DFT results

Q: What does GGA-PBEsol give for Ge7S2SeTe4 (Cm, No. 8)?
A: The lattice parameter a is 6.968 Å, the lattice parameter b is 4.023 Å and the cell length c is 23.59 Å.

Task: estimate the GGA-PBEsol result for a substitutional Pt impurity at the Zn site in chalcopyrite zinc silicon phosphide (with 12.5% platinum).
Answer: lattice parameter a 5.346 Å, cell length c 10.48 Å, average of the 4 shortest interatomic distances from the doping site 2.317 Å and ΔV/V (per-atom volumes) -0.185 %

Task: estimate the r²SCAN result for GeHfTi (P31m, No. 157).
Answer: lattice parameter a 7.051 Å and cell length c 3.691 Å

Q: What does r²SCAN give for a substitutional Se impurity at the S site in Ag2HgS2SnTe2 (C2, No. 5) (1 out of 8)?
A: The lattice parameter a is 13.79 Å, the lattice parameter b is 6.109 Å, the cell length c is 6.110 Å, the average of the 4 shortest interatomic distances from the doping site is 2.650 Å and the ΔV/V (per-atom volumes) is 0.839 %.

Q: What does r²SCAN give for a substitutional Sb impurity at the Ti site in CsCl-type CoTi (1 out of 16)?
A: The lattice parameter a is 2.996 Å, the average of the 8 shortest interatomic distances from the doping site is 2.648 Å and the ΔV/V (per-atom volumes) is 0.753 %.

Q: What does r²SCAN give for a substitutional W impurity at the Ga site in L12 Fe3Ga (1 out of 8)?
A: The lattice parameter a is 3.643 Å, the average of the 12 shortest interatomic distances from the doping site is 2.609 Å and the ΔV/V (per-atom volumes) is 0.331 %.

Task: estimate the GGA-PBEsol result for a (100)-oriented film of Ga2VZn (ca. 9 Å thick).
Answer: lattice parameter a 3.627 Å, lattice parameter b 8.541 Å, nearest-neighbor distance averaged over all atoms 2.569 Å and out-of-plane distance between the outermost atoms 7.577 Å

Task: estimate the r²SCAN+rVV10 result for a substitutional Ni impurity at the Si site in silicon monotelluride (R-3m, No. 166) (1 out of 14).
Answer: lattice parameter a 3.803 Å, cell length c 24.16 Å, average of the 6 shortest interatomic distances from the doping site 2.458 Å and ΔV/V (per-atom volumes) -2.016 %

Task: estimate the r²SCAN result for a substitutional In impurity at the Ir site in AgIrSc2 (P4/mmm, No. 123) (1 out of 8).
Answer: lattice parameter a 4.744 Å, cell length c 3.261 Å, average of the 14 shortest interatomic distances from the doping site 3.124 Å and ΔV/V (per-atom volumes) 2.295 %

Q: What does r²SCAN give for a substitutional In impurity at the Al site in AlAu (Cmcm, No. 63) (1 out of 12)?
A: The lattice parameter a is 3.236 Å, the lattice parameter b is 10.40 Å, the cell length c is 4.091 Å, the average of the 13 shortest interatomic distances from the doping site is 3.063 Å and the ΔV/V (per-atom volumes) is 2.021 %.

Q: What does HSE give for a substitutional P impurity at the Se site in CaCs2Se2 (C2/c, No. 15) (1 out of 12)?
A: The lattice parameter a is 10.92 Å, the lattice parameter b is 14.34 Å, the cell length c is 7.375 Å, the average of the 2 shortest interatomic distances from the doping site is 2.879 Å and the ΔV/V (per-atom volumes) is 0.068 %.

Task: estimate the r²SCAN result for a substitutional Fe impurity at the Al site in AlOY3 (R-3m, No. 166) (1 out of 7).
Answer: lattice parameter a 6.677 Å, cell length c 8.178 Å, average of the 12 shortest interatomic distances from the doping site 3.306 Å and ΔV/V (per-atom volumes) 0.131 %

Task: estimate the GGA-PBEsol result for Ag2Si2Sr (Fmmm, No. 69).
Answer: lattice parameter a 6.122 Å, lattice parameter b 6.145 Å, cell length c 10.39 Å, mass density 6.108 g/cm3, nearest-neighbor distance averaged over all atoms 2.629 Å and avg. distance from Sr to its 16 NNs 3.333 Å
Experimentally, Ag2Si2Sr (ThCr2Si2 type, I4/mmm) has a density of 5.94 g/cm³ (X-ray density, X-ray diffraction).

Q: What does r²SCAN give for a substitutional Bi impurity at the P site in chalcopyrite zinc tin phosphide (I-42d, No. 122) (1 out of 16)?
A: The lattice parameter a is 5.704 Å, the cell length c is 11.40 Å, the average of the 4 shortest interatomic distances from the doping site is 2.722 Å and the ΔV/V (per-atom volumes) is 2.723 %.

Q: What does r²SCAN give for a substitutional Ge impurity at the Sb site in PSbTi2 (P63/mmc, No. 194) (1 out of 8)?
A: The lattice parameter a is 3.626 Å, the cell length c is 12.52 Å, the average of the 6 shortest interatomic distances from the doping site is 2.715 Å and the ΔV/V (per-atom volumes) is -1.093 %.

Q: What does r²SCAN give for TaNb5As3P3 (Imm2)?
A: The lattice parameter a is 3.375 Å, the lattice parameter b is 3.413 Å and the cell length c is 34.87 Å.